Computed values

formula; symmetry; method; remark; energy relative to the composition-weighted average of In2Ga2PAs3 and In2Ga2PSb3 in their C2 forms [meV atom⁻¹]
In2Ga2PSbAs2; C2, no. 5; DFT-r2SCAN; doubtful: it includes the strain energy of another functional's geometry; 8.814